r2SCAN meta-GGA run on YMoB4 (Pbam) finished: crystallographic density Dx = 5.96 g cm⁻³, signed distance to the hull of all other phases (positive above) = -41 meV per atom, crystal binding energy relative to isolated atoms = 6.43 eV atom⁻¹
r2SCAN+rVV10 run on Cu2ZnSiTe2Se2 (C2) finished: crystallographic density Dx = 5.61 g cm⁻³, signed distance to the hull of all other phases (positive above) = 35 meV per atom, crystal binding energy relative to isolated atoms = 3.46 eV atom⁻¹